| Compound | Space group | Case | Theory | Remark | Result |
|---|---|---|---|---|---|
| Br⁺ fragment ion production via e⁻ + AlClBr → AlCl + Br⁺ + 2e⁻ in the gas phase | - | - | ωB97M-V//ωB97X-D3(BJ) | not checked against measurements | 0 K thermochemical threshold energy 13.81 eV |
| zinc-blende GaAs | F-43m | B on Ga's site next to interstitial H, charge -1 | DFT-r2SCAN | such values missed their lab check; one k-point can split like atoms by about 0.3 eV | mean initial-state As 3d binding energy shift of 3 atoms at 2.1 Å from the defect centre, relative to the pristine crystal -0.15 eV; As 3d binding energy shift relative to defect-free bulk in the initial-state approximation (single atom 3.4 Å from the defect centre) -0.94 eV; mean initial-state As 3d binding energy shift of 3 atoms at 3.8 Å from the defect centre, relative to the pristine crystal -0.24 eV; As 3d binding energy shift relative to defect-free bulk in the initial-state approximation (single atom 5.3 Å from the defect centre) -0.25 eV |
| Mo2N(001) (β phase, bare surface) | - | etch step HBr(g) → Br (on 2 Mo) + H (on 1 N) (HBr splitting its H-Br bond, starting over Mo and N), 1.44 nm² supercell | rev-vdW-DF2//r2SCAN+rVV10 | not checked against measurements; its electronic state is in doubt; r2SCAN+rVV10's magnetism here may be an artefact; the surface is metastable, as it has a lower form | binding energy of the reactant on the surface before reaction (negative if bound) -0.43 eV; reaction energy with the separated reactants as the zero of energy -1.77 eV |
| aqueous-phase rupture of the Si–O linkage in SiF3-OGe(OH)3, a cluster mimicking the oxide on SiGe, by the OH⁻ anion | - | 3 added explicit waters, c(etchant) = 1 mol/L, associative path instead of the lowest path located | PBE0-D3(BJ)/SMD//B3LYP-D4 | this method missed its lab check | Gibbs free energy of activation ΔG‡ at 25 °C for the greatest climb from the reactants or any previously reached minimum 77.7 kJ mol⁻¹ |
| the aqueous conversion of [Zn(HO2)(H2O)5]⁺ (octahedral, singlet, ligand bound by 1 O, protonated at O) to [Zn(H2O2)(OH)(H2O)4]⁺ (octahedral, singlet, ligand bound by 1 OH, protonated at O and coordinated O) | - | balanced by liquid water; ligand, in any protonation state: peroxide | ωB97M-V/SMD//B3LYP-D4 with no outer waters | not checked against measurements | standard free energy change ΔG° at 25 °C 2.7 kJ mol⁻¹ |
| aqueous reaction Si(OH)2F-OH + H3PO4 (Si-O bond cleavage) | - | extra explicit waters: 3, etchant: 1 M, mechanism: associative | r2SCAN-D4/SMD//B3LYP-D4 | this method missed its lab check | free energy of the pre-reaction complex with respect to the isolated reactants at 25 °C 5.8 kJ mol⁻¹; first transition-state free energy referenced to the reactants at infinite separation (silicon–oxygen bond formation, 25 °C) 31.4 kJ mol⁻¹; G(first intermediate, adduct) − G(separated reactants) at 25 °C 17.1 kJ mol⁻¹; G_rel of intermediate 2 (adduct, 25 °C, reference: reactants at infinite separation) 28.7 kJ mol⁻¹; Gibbs free energy change from the isolated reactants to transition state 3 (silicon–oxygen bond scission) at 25 °C 37.5 kJ mol⁻¹; Gibbs free energy of the product complex relative to the separated reactants at 25 °C 6.8 kJ mol⁻¹ |
| cation-codoped polar orthorhombic HfO2 containing Sc (9.38% of cation sites) and P (9.38% of cation sites) | - | zero pressure, one Hf26Sc3P3O64 SQS | r2SCAN+rVV10 | not checked against measurements | isotropic aggregate bulk modulus, (KV + KR)/2 157 GPa; modulus of rigidity (Hill average) 80 GPa |
| gas-phase dissociative ionization e⁻ + ZrCl(NMe2)2 → Zr(NMe2)2⁺ + Cl + 2 e⁻ | - | - | ωB97M-V//ωB97X-D3(BJ) | not checked against measurements | 0 K thermochemical threshold energy 10.94 eV |
| clean (110) surface of tungsten | - | Ru atom (bonded to 6 C, and to 3 W of the surface) of intact adsorbed RuCp2, θ = 0.88 nm⁻² | r2SCAN on r2SCAN+rVV10 geometries | partly dissociated, with a bond stretched by over 18% | Bader atomic charge q(Ru) in the electronic ground state 0.12 e; final-state Bader charge of Ru, including the core-hole charge -0.16 e; core-hole-induced increase in the adsorbate's Bader electron count (overestimates CT) 0.96 |
| a-SiO2 with a surface OH coverage of 4.1 per nm² | - | reaction O-H* + PH3 → O-PH2* + H2, surface cell area 1.45 nm² | optB88-vdW//r2SCAN+rVV10 | not checked against measurements; one patch of a glass that a learned potential made; the slab has a lower form | reaction energy before product desorption, relative to the separated reactants -0.12 eV; energy of the separated products relative to the separated reactants -0.04 eV; product desorption energy 0.08 eV |
| MgCu2-type SrAl2 | - | DFT-r2SCAN optimised crystal structure | DFT-r2SCAN | - | areal ballistic conductance for transport normal to the (001) plane 0.583 ×10¹⁵ S/m²; areal ballistic conductance for transport normal to the (110) plane 0.559 ×10¹⁵ S/m²; areal ballistic conductance for transport normal to the (111) plane 0.543 ×10¹⁵ S/m² |
| amorphous mixed oxide of indium, gallium and zinc in the atomic proportions 1:3:2 | - | Zn atom (bonded to 5 O; 2.36 Å from the defect) at interstitial H (charge -1; as a hydroxyl; nearest metals Zn at 2.4 Å, Zn at 2.5 Å, Zn at 2.8 Å, In at 2.9 Å and Ga at 2.9 Å) | DFT-r2SCAN | such values missed their lab check; a learned potential made the glass; metals trap two of the electrons, and in HSE06 such forms are almost never as stable as charge +1 | ⁶⁷Zn NQCC (C_Q) -21.5 MHz; asymmetry parameter η of the electric field gradient tensor 0.27 |